Simulation summary

Calculations on ordered Ta0.5Nb0.5O2 (Pmn21, orthorhombic) with DFT (PBE) yield a mean density of states in a window of roughly ±0.4 eV centred on E_F of 0.410 states/eV per atom.
Calculations on TiNbVN3 (P-6m2, hexagonal) (P-6m2 atomic arrangement with 14% mixed pairs) with DFT (PBE) yield a mean density of states in a window of roughly ±0.4 eV centred on E_F of 0.465 states/eV per atom and an energy difference ΔE with respect to the P3m1 ordered configuration of 1.388 meV/atom.